When the neutral Cd self-interstitial in trigonal CdHg$_2$Zn$_3$S$_6$ in P3m1 (48-atom cell) is calculated with r²SCAN, the maximum atomic displacement in the host lattice is 2.811 Å. We ran r²SCAN on the (100) surface of ZrCu2Si2 in I4/mmm (9.3 Å film) and found that its electron work function is 4.7 eV. When the (11$\bar{2}$0) surface plane of trigonal TaWN in P3m1 (4.6 Å film) is calculated with TM (remark: doubtful: it includes the strain energy of another functional's geometry), the surface energy γ is 2.8 J m⁻². When neutral antisite Te on the Zn sublattice in trigonal ZnTe in P$\bar{3}$m1 (36-atom cell) is calculated with r²SCAN+D3(BJ) (remark: doubtful: the result may have an error that comes from the set-up or the analysis), the mean outward displacement of first-shell atoms from the defect site is 0.140 Å. When a neutral In vacancy (site 1 of 2) in rhombohedral NaScIn$_2$Cl$_6$ in R3 (30-atom cell) is calculated with GGA-PBEsol (remark: doubtful: the moment doesn't fit the electron count, so bands are partly filled on this k-mesh), the cell spin magnetic moment is 0.778 μ_B and the maximum site-projected spin moment is 0.272 μ_B. When the (0001) surface plane of hexagonal VRh$_3$ in P6$_3$/mmc (10.7 Å film) is calculated with LDA, the density of electronic states g(E) within roughly 0.2 eV on either side of the Fermi level is 1.136 states/eV per atom. When rhombohedral Ir$_3$Co in R$\bar{3}$m is calculated with MGGAC, the density of electronic states g(E) within roughly 0.2 eV on either side of the Fermi level is 0.883 states/eV per atom, the average electron speed at the Fermi level is 5.330 10⁵ m/s, the spin polarisation in the vicinity of the Fermi level is -17.04 % and the maximum site-projected spin moment is 1.926 μ_B. We ran HSE on monoclinic InGa$_3$P$_3$Sb in Cm and found that its calculated band-gap energy is 0.4 eV. We ran SG4 on V6ZnHgN in I4/mmm (remark: doubtful: it includes the strain energy of another functional's geometry) and found that its mixing energy relative to V$_6$Zn$_2$N and V$_6$Hg$_2$N in the P4/mmm structure is 5.656 meV per atom. We ran HSE on Ba2CuGa3Ge4 in P-4m2 and found that its density of electronic states g(E) within roughly 0.4 eV on either side of the Fermi level is 0.252 states/eV per atom. We ran PBEsol+DMFT on CrPt5 in P4/mmm and found that its largest local d moment surviving at long times in the paramagnet is 1.222 μ_B, its maximum equal-time d-shell moment is 2.406 μ_B and its QP mass enhancement is 1.416. When a (100) film of Hf4TiC5 (about 7 Å thick ({310} on the underlying cubic axes), with Ge for the outermost C) is calculated with r²SCAN, the density of electronic states g(E) within roughly 0.2 eV on either side of the Fermi level is 0.352 states/eV per atom.